Within PW91, CaY2Te3Se (space group Pm, #6) (remark: doubtful: it includes the strain energy of another functional's geometry) is found to have a mixing enthalpy with respect to P2/m CaY2Te4 and P2/m CaY2Se4 of 7.917 meV atom⁻¹.